At the HSE06 level, HfAuSiAs (P4/nmm) (remark: doubtful: it includes the strain energy of another functional's geometry) shows a formation energy from the elements of -0.47 eV per atom.